Simulation summary

crystal	space group	case	method	remark	result
HgMgCd4Se5Te	Cm, monoclinic	-	PET-OMat-S (machine-learned potential)	-	volume 31 Å³ per atom
AlBN2	Pm, monoclinic	-	HSE06	-	calculated band gap 2.6 eV
V2ZrO4	Imma, orthorhombic	using the TiV2O4 cell parameters	r2SCAN	-	largest spin moment on one atom 2.170 μB
half-Heusler FeTaSb	-	-	PBEsol+DMFT	-	largest lasting moment of a d shell in the paramagnet 0.034 μB; largest instantaneous moment of a d shell 1.645 μB
Mg3ZnS4	I-42m	on the lattice of Mg3ZnSe4	PBEsol	without LO-TO splitting	highest zone-center phonon frequency 279 cm⁻¹
Zn4Cd3S6Se	R3m, rhombohedral	-	PET-MAD-S 1.6 (machine-learned potential)	-	elastic constant C44 19.50 GPa; Poisson's ratio (Hill average) 0.340; longitudinal speed of sound in a polycrystal 4.533 km/s; transverse speed of sound in a polycrystal 2.230 km/s; elastic Debye temperature 264.4 K
KGeP	P3m1, trigonal	-	LDA	-	bulk modulus 42 GPa
LuFClI	R3m, rhombohedral	-	SevenNet-l3i5+D3(BJ) (machine-learned potential)	-	lowest optical phonon at the zone centre (negative if imaginary) 66.49 cm⁻¹
Ba4CaTe5	I4/mmm	-	r2SCAN	-	lowest optical phonon at the zone centre (negative if imaginary) 26.99 cm⁻¹
stannite ZnCu2GeS4	-	+2.4% axial strain along [001] at fixed cross-section	HSE06	without LO-TO splitting	highest zone-center phonon frequency 378 cm⁻¹
Cu2ThSr2S5	C2/m, monoclinic	-	SG4	-	lowest optical phonon at the zone centre (negative if imaginary) 58.74 cm⁻¹
Al2B3N5	Imm2, orthorhombic	under biaxial strain of -1% in the (001) plane	PBEsol	without LO-TO splitting	highest zone-center phonon frequency 1047 cm⁻¹
AgTiHf	P4/nmm, tetragonal	-	BLYP	-	volume 20 Å³ per atom
LiZrRuP	F-43m	-	LDA	-	formation energy -0.7 eV per atom
Ga2TiHfZr8	I4/mmm, tetragonal	-	HISS	-	volume 22 Å³ per atom
Nb2Se5	C2/c, monoclinic	-	r2SCAN	-	formation energy -0.7 eV per atom
Ag3NaSiSe4	P-43m, cubic	using the NaAg3TiSe4 cell parameters	HSE06	-	calculated smallest direct gap 1.353 eV
Sc2S	P-3m1, trigonal	ε_[1-100] = +3.6%, uniaxial	r2SCAN	-	mean transverse strain -0.847 %
W2SO5	P4mm, tetragonal	under biaxial strain of +0.5% in the (110) plane	r²SCAN+rVV10	doubtful: it relaxed to a cell whose proportions differ from the given one's by over 8%	calculated smallest direct gap 0.943 eV
Al2CaAs2	R-3m, rhombohedral	-	optB88-vdW	doubtful: it includes the strain energy of another functional's geometry	formation energy -0.8 eV per atom
HgCaSrF6	Imm2, orthorhombic	-	HSE06+BSE	-	binding energy of the lowest direct exciton 1.723 eV; refractive index at 589 nm with excitons 1.656
SnB2ZrS3O3	P1, triclinic	-	PBE0-1/3	-	volume 18 Å³ per atom
ZnAuCa4	P4/mmm, tetragonal	-	PBEsol	-	calculated band gap 0.0 eV
Zr2AlSiGe	Imm2	-	PBEsol	-	density of states within about 0.2 eV of the Fermi level 0.415 states/eV per atom; shear modulus (Hill average) 78.88 GPa; Young's modulus (Hill average) 197.7 GPa; Poisson's ratio (Hill average) 0.253; longitudinal speed of sound in a polycrystal 6.339 km/s; transverse speed of sound in a polycrystal 3.644 km/s